Calculations on Pt8Zr (space group I4/mmm) with r2SCAN+SOC yield an average DOS within approximately ±0.2 eV of the Fermi level of 0.881 states/eV per atom. With r2SCAN meta-GGA, we obtain for RbPbRhF6 (space group F-43m) an average electron effective mass of 0.93 m0. Calculations on cubic lutetium gallium oxide LuGaO3 (space group Pm-3m, #221) with DFT (PBEsol) yield a bulk elastic modulus of 204 GPa. With EAM (force field), we obtain for tetragonal Co-Pd compound Co5Pd4 (space group I4/mmm, #139) a Voigt–Reuss–Hill shear modulus of 61.59 GPa, a Hill-averaged Young's modulus of 166.6 GPa, an elastic tensor component C11 of 292.3 GPa, an elastic tensor component C12 of 107.3 GPa, an elastic tensor component C13 of 165.3 GPa and an elastic tensor component C33 of 238.2 GPa. Calculations on tetragonal Pu2SOF2 (space group P-4m2, #115) with SevenNet-l3i5 (machine-learned potential) yield an enthalpy of formation of -2.93 eV/atom. Calculations on orthorhombic ordered Hg0.75Zn0.25Se (space group Amm2, #38) with r2SCAN meta-GGA yield a longest Hg bond length in the first coordination shell of 2.688 Å. Calculations on tetragonal strontium palladium silicide Sr2Pd4Si3 (space group I-4m2, #119) with PET-OMat-S (machine-learned potential) yield a cell volume per atom of 20.3 A^3/atom. Calculations on TlHgSbBr6 (space group P312) with vdW-DF3-opt2 yield an average electron effective mass of 0.89 m0. With HSE06 hybrid DFT, we obtain for rhombohedral Rb3SbF6 (space group R3, #146) ((0001) biaxial strain, ε = +1%) an average electron effective mass of 1.86 m0. With HSE06 hybrid DFT, we obtain for cubic Mg-Hf-Ni compound MgHfNi4 (space group F-43m, #216) ((001) biaxial strain, ε = -2.4%) a calculated band-gap energy of 0.00 eV. Calculations on MgCu4Sn-type MgYNi4 with r2SCAN meta-GGA yield an average DOS within approximately ±0.2 eV of the Fermi level of 0.760 states/eV per atom. Calculations on cubic Na-Sr-Hg-Bi compound NaSrHgBi (space group F-43m, #216) ((001) biaxial strain, ε = -1.5%) with PBEsol+D3 yield a calculated band-gap energy of 0.17 eV. With r2SCAN meta-GGA, we obtain for tetragonal strontium magnesium palladium antimonide Sr2MgPd4Sb3 (space group P-4m2, #115) a unit-cell parameter a of 4.592 Å, a lattice parameter c of 10.82 Å, a crystallographic density Dx of 7.210 g/cm^3 and an average distance from each atom to its closest neighbor of 2.817 Å. With DFT (PBEsol), we obtain for orthorhombic CdPbPSb (space group I2_12_12_1, #24) an enthalpy of formation of 0.15 eV/atom. With MACE-MPA-0 (machine-learned potential), we obtain for tetragonal Sc-Ir-In compound Sc5IrIn4 (space group P4/mmm, #123) (remark: without LO-TO splitting) a highest optical phonon frequency at Γ of 233 cm^-1. With SCAN+rVV10, we obtain for Sc3Sb2Te (space group C2/c) (remark: doubtful: it includes the strain energy of another functional's geometry) an enthalpy of formation of -1.14 eV/atom.